Computed values

InAlGaSe2S, nanosheet | PBE+D3(BJ) (remark: doubtful) | electron affinity 3.79 eV
GaScAl2O6 [P21/c] | MACE-MPA-0 (machine-learned potential) | volume 10.1 Å³ per atom